We ran r2SCAN on La3YMn4Si4 (P4mm, no. 99) and found that its states at the Fermi level per eV per atom of its element (La 5d) is 0.40, its states at the Fermi level per eV per atom of its element (La 4f) is 0.051, its states at the Fermi level per eV per atom of its element (Y 4d) is 0.29, its states at the Fermi level per eV per atom of its element (Mn 3d) is 0.25 and its states at the Fermi level per eV per atom of its element (Si 3p) is 0.071.

We ran r2SCAN on AgSc<sub>6</sub>S<sub>4</sub> (Cmcm, No. 63) and found that its volume is 19.1 Å³ per atom.

When ZnInF<sub>5</sub>·7H<sub>2</sub>O (P-1, No. 2) is calculated with r2SCAN+rVV10, the energy above hull is 0.0 meV/atom, the cohesive energy is 3.70 eV/atom and the density is 2.68 g/cm³.

We ran r2SCAN on Y<sub>2</sub>TiIr<sub>3</sub> (P6<sub>3</sub>/mmc, No. 194) and found that its electrons per atom (filled shells, Y 4d) is 2.2, its band centre from the Fermi level (filled shells, Y 4d) is -2.70 eV, its electrons per atom (filled shells, Ti 3d) is 2.8, its band centre from the Fermi level (filled shells, Ti 3d) is -2.46 eV, its electrons per atom (filled shells, Ir 5d) is 8.0 and its band centre from the Fermi level (filled shells, Ir 5d) is -3.03 eV.

When La2V3Ge4 (P21/c) is calculated with r2SCAN, the volume is 19.7 Å³ per atom.

When Cu(OH)Cl (P21/c) is calculated with r2SCAN+U+rVV10, the largest spin moment within a sphere is 0.70 μB and the best other order less best altermagnet is -0.8 meV per magnetic atom.

We ran r2SCAN+rVV10 on SrAu2Bi4 (Cmmm) and found that its states at the Fermi level per eV per atom of its element (Sr 4d) is 0.35, its states at the Fermi level per eV per atom of its element (Au 5d) is 0.087, its states at the Fermi level per eV per atom of its element (Bi 6s) is 0.021 and its states at the Fermi level per eV per atom of its element (Bi 6p) is 0.43.

We ran r2SCAN+U on Ni<sub>2</sub>Pd<sub>3</sub>O<sub>8</sub> (C2/m, No. 12) and found that its magnetic moment is 0.00 μB per atom.